Simulation summary

Task: estimate the RS-DDH result for InGaSe3 (C2/m).
Answer: computed widest gap near the Fermi level 1.489 eV and computed gap between filled and empty levels 1.489 eV

Task: estimate the LDA result for the (10-10) surface plane of RuIr2Co2 (P-3m1) (d_slab = 6.9 Å).
Answer: magnetic moment 0.66 μB per atom

Q: What does PBEsol give for a Rh substitutional on Sn (Rh_Sn) in zeta′-Au5Sn (x_Rh = 25%)?
A: The density of states within about 0.4 eV of the Fermi level is 0.381 states/eV per atom.

Q: What does r2SCAN give for the (110) surface plane of Ir4RhAl5 (P4/mmm) (d_slab = 6.3 Å)?
A: The computed band gap is 0.00 eV.

Task: estimate the N12 result for an Ir substitutional on Cu (Ir_Cu) in L12 PdCu3 (1/24 substitution).
Answer: density of states within about 0.4 eV of the Fermi level 0.392 states/eV per atom

Task: estimate the r2SCAN+rVV10 result for LuOH (R-3m).
Answer: volume 11.5 Å³ per atom

Q: What does PBEsol give for a Pt substitutional on Ge (Pt_Ge) in rutile GeO2 (P4_2/mnm) (1/8 substitution)?
A: The substitution energy is 3.64 eV.

Q: What does N12 give for the (100) surface plane of Ba2Ag (I4/mmm) (d_slab = 12.2 Å) (remark: doubtful: it includes the strain energy of another functional's geometry)?
A: The surface energy is 0.50 J/m².

Q: What does PBEsol give for a Nb substitutional on vanadium (Nb_V) in ScAgV2O7 (C2) (1/6 substitution)?
A: The substitution energy is -0.61 eV.

Q: What does PBEsol give for the (010) surface plane of Cu2ZnSiO4 (C2/m) (d_slab = 7.0 Å)?
A: The electron affinity is 3.99 eV.

Q: What does GAM give for Fr2HCl (R-3m) (remark: doubtful: it includes the strain energy of another functional's geometry)?
A: The formation energy is -0.93 eV per atom.

Task: estimate the r2SCAN result for a neutral Ga-site vacancy (V_Ga) in Y3Fe4Ga4 (I-42m) (33-atom simulation cell).
Answer: mean outward shift of the defect site's first shell of neighbours 0.056 Å and largest shift of a host atom 0.645 Å

Q: What does r2SCAN give for Mn substituting for Nb (site 1 of 2) in Nb3Ni5Sb5 (P1) (1 in 6)?
A: The lattice constant a is 5.928 Å, the lattice constant b is 7.170 Å, the lattice constant c is 7.196 Å, the mean distance from the doped site to its 4 nearest neighbours is 2.504 Å and the change in volume per atom is -0.312 %.

Task: estimate the HSE06+D3(BJ) result for a Sc substitutional on Ti (Sc_Ti) (next to 3 S and 3 Se) in Ti2Pt3S5Se5 (P1) (1/4 substitution) (remark: doubtful: it includes the strain energy of another functional's geometry).
Answer: substitution energy -0.67 eV

Q: What does HISS give for TiAuTl (F-43m)?
A: The volume is 21.0 Å³ per atom.

Q: What does PBEsol give for the (100) surface plane of La2Rh2Bi (P4/mbm) (d_slab = 3.8 Å)?
A: The mean distance to the nearest neighbour is 2.651 Å, the distance between the film's outermost nuclei is 2.583 Å and the shortest distance between two atoms is 2.633 Å.

Task: estimate the PBEsol result for Sc3C2Sb (P6_3/mmc) (remark: doubtful: the average over energy may be far from the value at the Fermi level itself, and can even change the other way).
Answer: density of states within about 0.4 eV of the Fermi level 0.520 states/eV per atom

Task: estimate the MACE-MPA-0+D3(BJ) (machine-learned potential) result for MgZnCdHgTe4 (I-4).
Answer: elastic Debye temperature 159.9 K

Task: estimate the PBEsol result for the (010) surface plane of CsAuS (Cmcm) (d_slab = 8.4 Å).
Answer: surface energy 0.20 J/m²

Task: estimate the r2SCAN+rVV10 result for a Ge substitutional on P (Ge_P) (next to 2 Al and 2 B) in GaAl3B2P6 (C2) (1/18 substitution).
Answer: net spin moment of the cell 0.986 μB and largest spin moment on one atom 0.145 μB

Q: What does r2SCAN give for Ag substituting for Pb (next to 1 S and 5 Se) in Pb2SeS (P4/nmm) (1 in 16) (remark: doubtful)?
A: The substitution energy is 1.35 eV.

Q: What does HSE06 give for MgGa2SiN4 (I-42m) (remark: doubtful: it includes the strain energy of another functional's geometry)?
A: The formation energy is -0.88 eV per atom.

Q: What does r2SCAN give for a Bi substitutional on Ti (Bi_Ti) in MgTiF6 (P-31c) (1/6 substitution)?
A: The net spin moment of the cell is 1 μB and the largest spin moment on one atom is 0.244 μB.

Task: estimate the HSE06 result for V8Mo3 (C2/m).
Answer: density of states within about 0.4 eV of the Fermi level 0.926 states/eV per atom

Q: What does r2SCAN give for the (010) surface plane of Pd3Ag4 (Immm) (d_slab = 7.9 Å)?
A: The density of states within about 0.2 eV of the Fermi level is 0.382 states/eV per atom.

Q: What does HSE06 give for the (010) surface plane of Y3Ir (Pnma) (d_slab = 9.2 Å)?
A: The density of states within about 0.2 eV of the Fermi level is 1.013 states/eV per atom.

Q: What does HSE06 give for a neutral Se-site vacancy (V_Se) (site 1 of 3) in Pb4Sn2Se3Te3 (P1) (24-atom simulation cell)?
A: The computed widest gap near the Fermi level is 0.247 eV and the computed gap between filled and empty levels is 0.247 eV.

Task: estimate the r2SCAN result for the (100) surface plane of KNaSmTaO5 (P4/nmm) (d_slab = 8.5 Å).
Answer: magnetic moment 0.56 μB per atom

Task: estimate the r2SCAN+SOC result for the (001) surface plane of La4RuAu (C2/c) (d_slab = 12.2 Å).
Answer: density of states within about 0.2 eV of the Fermi level 1.012 states/eV per atom

Q: What does HSE06 give for an Au substitutional on Cu (Au_Cu) in Ag3Cu2 (I4/mmm) (1/10 substitution) (remark: doubtful: it includes the strain energy of another functional's geometry)?
A: The substitution energy is -0.34 eV.

Task: estimate the HSE06+D3(BJ) result for PtSn2Nb2S10 (Cm) (remark: doubtful).
Answer: electron effective mass 0.66 electron masses

When MgSe (Fm-3m) is measured, the refractive index is 2.48 (halite type, at 589 nm).
Task: estimate the r2SCAN+rVV10 result for rocksalt MgSe.
Answer: onset of strong absorption (10 per μm) 4.285 eV, reflectance at 589 nm 19.43 %, refractive index at 589 nm 2.577, extinction coefficient at 589 nm 0.000, refractive index at 193 nm 2.178 and extinction coefficient at 193 nm 2.463